First-principles data

r2SCAN shifted to the HSE06 gap run on K4CrO5 (I4) finished: ordinary refractive index at 589 nm = 2.15, refractive index at 589 nm for light polarized along c = 1.83
r2SCAN shifted to the HSE06 gap run on ordered Rb0.5Li0.5LaO2 (Cmcm) finished: n (E ∥ a, λ = 589 nm) = 1.91, index of refraction for b-polarized light (589 nm) = 1.89, refractive index at 589 nm for light polarized along c = 1.91
r2SCAN run on Ni2CuAuZn4 (R-3m) finished: formation energy = -0.2 eV per atom
r2SCAN+rVV10 run on C16H13FN2O6 (P21) finished: distance between the nearest hydrogen and nitrogen atoms = 1.03 Å, distance between the nearest carbon and hydrogen atoms = 1.08 Å, distance between the nearest carbon and oxygen atoms = 1.21 Å, distance between the nearest carbon and fluorine atoms = 1.34 Å, minimum C–C interatomic distance = 1.35 Å, distance between the nearest carbon and nitrogen atoms = 1.37 Å
r2SCAN run on Sr5V3O13 (P63/m) finished: shear modulus μ = 32.1 GPa, elastic modulus = 84.2 GPa, Poisson coefficient = 0.31, mass density = 4.07 g/cm³, hydrostatic bulk modulus = 73.3 GPa, universal anisotropy factor AU = 0.17
r2SCAN run on NaHoS2 (R-3m) finished: elastic modulus c11 = 119 GPa, elastic modulus c12 = 29.6 GPa, elastic modulus c13 = 24.9 GPa, elastic modulus c33 = 73.7 GPa, elastic modulus c44 = 28.5 GPa, elastic modulus c14 = 4.9 GPa
r2SCAN run on NiSn4 (Ccce) finished: CIELAB lightness = 88, a* value = 2, CIE 1976 b* coordinate = 0.00, CIELAB chroma = 2
r2SCAN+rVV10 run on FrSrSb (P4/nmm) finished: me* = 0.21 mₑ
r2SCAN run on La2Rh3CuGe4 (P-4m2) finished: electron occupation of the 3d subshell per copper atom = 9.7, occupied Cu 3d band centre relative to EF = -3.32 eV, electron occupation of the 4s subshell per germanium atom = 1.4, occupied Ge 4s band centre relative to EF = -8.99 eV, electron occupation of the 4p subshell per germanium atom = 2.8, occupied Ge 4p band centre relative to EF = -3.22 eV
r2SCAN+rVV10 run on C17H13N (C2/c) finished: formation energy = 0.0 eV per atom
r2SCAN run on Ca3Zn8 (Immm) finished: real part of the dielectric constant at a wavelength of 633 nm = -16, imaginary relative permittivity (2nk) at 633 nm = 9.3
r2SCAN+rVV10 run on C31H26N2O4S2 (P1) finished: formation energy = -0.1 eV per atom
r2SCAN run on CaYAu4 (Amm2) finished: unscreened Drude plasma energy = 4.50 eV, minimum unscreened plasma energy over polarizations = 4.03 eV, position of the lowest plasmon resonance = 10.69 eV, −ε′/ε″ (633 nm) = 0.27, solar absorptance at zero transmittance = 40 %, luminous transmittance of a 10 nm thick film = 30 %
r2SCAN run on V2O5 (Pbam) finished: electron density-of-states effective mass = 1.4 mₑ, conduction band effective density of states Nc at 300 K = 4.3e+19 per cm³, energy of the next conduction band above the lowest one = 0.21 eV, hole mass = 2.6 mₑ, hole density-of-states effective mass = 3.6 mₑ, effective density of states in the valence band at 300 K = 1.7e+20 per cm³
r2SCAN run on TaZn3Ga3 (R-3m) finished: distance between the nearest tantalum and gallium atoms = 2.70 Å, minimum Zn–Zn interatomic distance = 2.70 Å
r2SCAN+rVV10 shifted to the HSE06 gap run on KP15 (P-1) finished: static index of refraction (electronic only) = 2.82, electronic part of the relative permittivity (εel) = 7.96, refractive index n (λ = 589 nm) = 3.16, optical anisotropy Δn in the long-wavelength limit = 0.375, optical birefringence at 589 nm = 0.583, direct absorption onset at α = 1 μm⁻¹ = 2.33 eV
r2SCAN run on Rb2HgF4 (I4/mmm) finished: shear modulus μ = 11.8 GPa, elastic modulus = 32.1 GPa, Poisson coefficient = 0.36, mass density = 5.15 g/cm³, hydrostatic bulk modulus = 37.7 GPa, universal anisotropy factor AU = 1.4
HSE06 run on RbHP2O6 (C2/c) finished: calculated band-gap energy = 7.2 eV
r2SCAN run on MgSc2S4 (Pnma) finished: electron density-of-states effective mass = 1.6 mₑ, conduction band effective density of states Nc at 300 K = 5e+19 per cm³, energy of the next conduction band above the lowest one = 0.00 eV, hole mass = 0.60 mₑ, hole density-of-states effective mass = 0.65 mₑ, effective density of states in the valence band at 300 K = 1.3e+19 per cm³
r2SCAN run on Gd3Ga5O12 (Ia-3d) finished: linear pressure coefficient of Eg = 35.0 meV/GPa, calculated volumetric deformation potential of the energy gap = -6.08 eV, calculated aV (lowest direct gap) = -6.08 eV, normalized volume derivative of the magnetic moment, (V/M)(dM/dV) = 0.02, hydrostatic bulk modulus = 174 GPa [expt.: bulk modulus 172 GPa (garnet, single crystal, 298 K, from single-crystal stiffnesses)]
r2SCAN run on Mg2Zr2CuAgAu2 (P-4m2) finished: electron occupation of the 5d subshell per gold atom = 9.6, occupied Au 5d band centre relative to EF = -5.26 eV
r2SCAN run on LaScIrO6 (P-31c) finished: ΔE_hull = 20 meV/atom, cohesion energy = 6.02 eV per atom, mass density = 6.26 g/cm³, SOC-corrected formation energy = -2.458 eV per atom, cohesive energy with SOC = 5.94 eV per atom
r2SCAN+U run on BaTbMn2O5 (P4/nmm) finished: density of states at the Fermi level = 0.069 per eV per atom
r2SCAN run on NaLi3Ti2O6 (C2/m) finished: electron occupation of the 3d subshell per titanium atom = 2.0, DOS-weighted average of E − E_VBM over occupied Ti 3d states = -2.93 eV, electron occupation of the 2p subshell per oxygen atom = 5.1, DOS-weighted average of E − E_VBM over occupied O 2p states = -1.93 eV
r2SCAN run on GdPd2Si2 (I4/mmm) finished: shear modulus μ = 59.9 GPa, elastic modulus = 157 GPa, Poisson coefficient = 0.31, mass density = 8.25 g/cm³, hydrostatic bulk modulus = 137 GPa, universal anisotropy factor AU = 0.30
r2SCAN run on Y2Zn2Si3 (Cmcm) finished: worst-axis resistivity scaling figure of merit ρ0 × λ = 69.4 ×10⁻¹⁶ Ω m²
r2SCAN run on Sr2TbCu2GaO7 (Ima2) finished: hole effective mass along the b axis = 0.32 mₑ, effective mass of holes in the c direction = 0.49 mₑ
r2SCAN run on Zr2VAl (P4/mmm) finished: real part of the dielectric constant at a wavelength of 633 nm = 10, imaginary relative permittivity (2nk) at 633 nm = 25
r2SCAN run on CaAu4Sn5 (Immm) finished: unscreened Drude plasma energy = 4.36 eV, minimum unscreened plasma energy over polarizations = 3.41 eV, position of the lowest plasmon resonance = 12.10 eV, −ε′/ε″ (633 nm) = 0.48, solar absorptance at zero transmittance = 34 %, luminous transmittance of a 10 nm thick film = 25 %
r2SCAN run on Ca2Pt4CuAl3 (P-4m2) finished: CIELAB lightness = 83, a* value = -2, CIE 1976 b* coordinate = 9, CIELAB chroma = 9
r2SCAN run on Cu9(PO4)8 (P-1) finished: normalized volume derivative of the magnetic moment, (V/M)(dM/dV) = -0.15, hydrostatic bulk modulus = 49.4 GPa
r2SCAN+U run on BaCoF4 (Cc) finished: Pugh's ratio B/G = 2.34, longitudinal acoustic velocity = 4.37 km/s, transverse sound velocity = 2.28 km/s, Debye sound velocity vD = 2.55 km/s, Debye temp. = 308 K, minimum lattice thermal conductivity = 0.82 W/m·K